With PBE, we obtain for HfZrTi₂O₈ in #38 a formation energy of -3.10 eV/atom.